First-principles data

r2SCAN+rVV10 gives the reaction O-H* + HfCl4 → O-HfCl3* + HCl at a full inhibitor layer of phenylphosphonic acid (bound by PhPO3H2 + OH* → PC6H5O3* + H* + H2O; 3.3 per nm²) on amorphous HfO2 with 6.7 OH per nm² (1.19 nm² cell) (remark: not checked against measurements; one patch of a glass that a learned potential made) an adsorbed-product state energy with respect to the isolated reactants of -0.62 eV and a ΔE_rxn (separated reactants → separated products) of -0.84 eV.